Computed values

Calculations on the (Fe_Ga–Mg_Ga) defect complex in alpha-gallium mononitride (charge 0, spin 2, about Cs symmetry, nucleus: Ga with 4 N at 1.94 to 1.99 Å, 3.18 Å from the atom with the most spin, mean of 2 alike) with r2SCAN on HSE06 geometries (remark: the isotropic part lacks core polarization; in a test radical the isotropic part was over 25% off the all-electron value) yield a Fermi contact term for ⁶⁹Ga of 12.0 MHz and an axial hyperfine coupling constant b of ⁶⁹Ga (with A∥ = a + 2b) of 0.85 MHz.